DFT results

1. α-quartz SiO$_{2}$, pair made of a B atom occupying a Si lattice site and a K interstitial defect (B$_{\mathrm{Si}}$–K$_{\mathrm{i}}$), charge 0, atom: O with 1 B at 1.50 Å, 1 Si at 1.60 Å and 1 K at 2.47 Å, 1.5 Å from the defect: r2SCAN meta-GGA Bader charge of O (ground state) -1.60 e, change in the Bader charge of O (from the perfect crystal) 0.02 e